Simulation summary

Calculations on a Ga atom (neighbours O at 1.87, 1.88 and 1.88 Å; H at 1.66 Å; nearest metal Zn at 2.90 Å; 1.66 Å from the defect) at an O vacancy holding one H (charge 0; as H on metal; the missing O was bonded to 2 Ga and 1 Zn; nearest metals Ga at 1.7 Å, Ga at 2.1 Å, Zn at 2.2 Å, Ga at 3.1 Å and Ga at 3.3 Å) in amorphous Ga-Zn oxide (Ga:Zn = 2:1) with HSE06 on r2SCAN geometries (remark: a learned potential made the glass; it may ionize in a larger cell; this form is never the stable one in HSE06) yield a s contribution to the local spin moment in the PAW sphere of -0.003 electrons, a p contribution to the atom's net spin in its projector augmented-wave (PAW) sphere of 0.000 electrons and a d-orbital spin population in the atom's PAW sphere of 0.004 electrons.